crystal  system  functional  result
gaseous BMe2(OSiH3)  name: dimethyl(siloxy)borane  G0W0@ωB97X-D3(BJ)//ωB97X-D3(BJ)  binding energy of occupied level 1 (counted from the highest, with levels of like energy grouped) 10.8 eV; binding energy of occupied level 2 (counted from the highest, with levels of like energy grouped) 12.0 eV; binding energy of occupied level 3 (counted from the highest, with levels of like energy grouped) 12.5 eV; binding energy of occupied level 4 (counted from the highest, with levels of like energy grouped) 13.3 eV; binding energy of occupied level 5 (counted from the highest, with levels of like energy grouped) 13.7 eV; binding energy of occupied level 6 (counted from the highest, with levels of like energy grouped) 13.8 eV
gaseous Sn(SiMe3)Cl3  name: trichloro(trimethylsilyl)tin  G0W0@ωB97X-D3(BJ)//ωB97X-D3(BJ)  binding energy of occupied level 1 (counted from the highest, with levels of like energy grouped) 10.1 eV